DFT results

Calculations on interstitial rhenium diffusion in dipalladium silicide (Pd2Si) in P-62m with RPBE on r2SCAN geometries yield a magnetic moment of Re at the transition state of 0.86 Bohr magnetons.